Simulation summary

Al₄CdO₇ (C2/c, no. 15); r2SCAN meta-GGA; static dielectric constant: 9.5
BaRe₂O₈·H₂O (P1̄, no. 2); r2SCANh; static dielectric constant: 6.3
Zn₃As₂O₈ (P2₁/c, no. 14); HSE06 hybrid DFT; static dielectric constant: 12.2
ordered AlSb₀.₅As₀.₅ (P4̄m2, no. 115); HSEsol; static dielectric constant: 10.9
In₄Sc₂O₉ (P3̄c1, no. 165); r2SCAN meta-GGA; static dielectric constant: 14.2
Sr2YNbO6 (P21/c); r2SCAN meta-GGA; static dielectric constant: 30.7 [expt.: static permittivity = 32 (ceramic, microwave frequency)]
In3GaN4 (Cm); r2SCAN meta-GGA; static dielectric constant: 13.5
TiZn₂ON₂ (Cmc2₁, no. 36); r2SCAN meta-GGA; static dielectric constant: 12.5
CrScTeO₆ (P321, no. 150); r2SCAN, with HSE06's ε∞; static dielectric constant: 12.3
wolframite-type TaScO₄; r2SCANh; static dielectric constant: 21.1
dolomite-type BaSnB₂O₆; r2SCANh; static dielectric constant: 9.9 [expt.: static permittivity = 8.5 (dolomite type, ceramic, at 1 MHz)]
La₄Ba₃O₉ (R3, no. 146); r2SCAN0; static dielectric constant: 26.2
AlCaLiN₂ (P2₁/c, no. 14); r2SCANh; static dielectric constant: 12.7
Sn₃Ba₂O₈ (C2/m, no. 12); r2SCANh; static dielectric constant: 9.6
LuRbO₂ (R3̄m, no. 166); HSE06 hybrid DFT; static dielectric constant: 14.3
MnMgTe₂ (I4̄2d, no. 122); r2SCAN, with PBEsol+U's ε∞; static dielectric constant: 8.4